{"formula": "Sc3MnIn3Ge2", "sg": "P-62m", "xc": "r²SCAN + SOC", "magnetic anisotropy constant [MJ/m³]": 0.26, "magnetic anisotropy energy [meV per magnetic atom]": 0.29}
{"formula": "V4GaC2Sb", "sg": "P-6m2, #187", "xc": "r2SCAN", "wavelength (dip in reflectance) [nm]": 620, "reflectance (dip in reflectance) [%]": 53}
{"formula": "thallium nickel plutonium fluoride TlNiPuF6", "sg": "P-31c, #163", "xc": "r²SCAN+U", "sizes of spin moments (with spin-orbit coupling, Ni) [μB]": 1.74, "sizes of spin moments (with spin-orbit coupling, Pu) [μB]": 4.23}
{"formula": "francium silver arsenide Fr2AgAs", "sg": "Cmcm, #63", "xc": "r²SCAN+rVV10 shifted to the HSE06 gap", "calculated onset above band gap [eV]": 0.49, "onset of direct absorption at 10 per μm [eV]": 2.08, "direct absorption at 589 nm [per μm]": 11, "efficiency of an ideal solar cell 0.5 μm thick by direct absorption [%]": 21.3}
{"formula": "V3WTe7Se", "sg": "R3m", "xc": "r²SCAN+rVV10", "magnetic moment [μB/atom]": 0.08}
{"formula": "SrScSn intermetallic", "sg": "P4/nmm, #129", "xc": "r2SCAN", "states at Fermi level with spin-orbit coupling [per eV per atom]": 0.15}
{"formula": "C16H38Br2N2O2", "sg": "P-1, #2", "xc": "HSE06", "calculated least direct gap [eV]": 6.59, "calculated band gap with spin-orbit coupling [eV]": 6.37}
{"formula": "CaSbS2I", "sg": "C2/m", "xc": "r²SCAN+rVV10", "volume [Å³/atom]": 28.3}
{"formula": "delafossite AgScO2", "sg": "R-3m, #166", "xc": "r2SCAN", "bulk over shear modulus": 3.44, "longitudinal sound speed [km/s]": 5.83, "transverse sound speed [km/s]": 2.67, "mean sound speed [km/s]": 3.01, "Debye temperature [K]": 374, "minimum lattice thermal conductivity [W/(m K)]": 1.1}
{"formula": "L12 NiPt3", "xc": "r2SCAN", "mean Bader basin volume (Ni) [Å³]": 9.8, "mean Bader basin volume (Pt) [Å³]": 15.8}
{"formula": "Ti3PSe3", "sg": "I4132, #214", "xc": "r2SCAN", "wavelength (dip in reflectance) [nm]": 460, "reflectance (dip in reflectance) [%]": 32}
{"formula": "Ti2CrMnIr2Al2", "sg": "P-4m2", "xc": "r2SCAN", "magnetic moment [μB/atom]": 0.00}
{"formula": "thulium rhenium silicide Tm2Re3Si5", "sg": "P4/mnc, #128", "xc": "r2SCAN", "formation energy [eV/atom]": -0.63}
{"formula": "C6H16I4N2Pb", "sg": "P21/c", "xc": "HSE06", "calculated band gap [eV]": 2.90}
{"formula": "Ag4TeS4", "sg": "I4/m, #87", "xc": "r2SCAN", "field gradient Vzz (Ag) [×10²¹ V/m²]": 10.9, "field gradient's asymmetry (Ag)": 0.69, "field gradient Vzz (Te) [×10²¹ V/m²]": -71.0, "field gradient's asymmetry (Te)": 0.00, "field gradient Vzz (S) [×10²¹ V/m²]": 5.59, "field gradient's asymmetry (S)": 0.78}
{"formula": "Ba2Ag3Zn4Ga intermetallic", "sg": "P-4m2, #115", "xc": "r2SCAN", "shear modulus [GPa]": 10.4, "Young's modulus [GPa]": 29.2, "Poisson ratio": 0.40, "density [g/cm³]": 6.71, "hydrostatic bulk modulus [GPa]": 50.7, "universal anisotropy index": 3.6}